Computed values

* La2ZnO4 (#62): Boltzmann equation in the hybrid HSE06 fractional contribution of the wave-like channel to κph at T = 300 K (BTE, HSE06 force constants) 11.52 %, max/min LTC anisotropy at 300 K (DFT-HSE06 + BTE) 1.66, lattice thermal conductivity along the least conductive direction at 300 K (BTE, HSE06) 2.62 W/(m K), mean frequency-normalised phonon linewidth at 300 K from HSE06 Boltzmann transport 3.78 %, κl,avg (HSE06, T = 300 K) 3.5 W/(m K)